Calculated properties

When the reaction CHCHCHCHC* → CHCHC* + C2H2* on Mo(321) is calculated with rev-vdW-DF2 (remark: not checked against measurements), the ΔE_rxn (species adsorbed separately) is -0.55 eV.
When the reaction SiH3(nBu) → SiH2(nBu)* + H* (SiH3(nBu) = butylsilane) on bare Ru(0001) (1.01 nm² cell) is calculated with RPBE//r2SCAN+rVV10 (remark: not checked against measurements; other bonds change too), the ΔE, separated reactants → adsorbed products is -2.18 eV.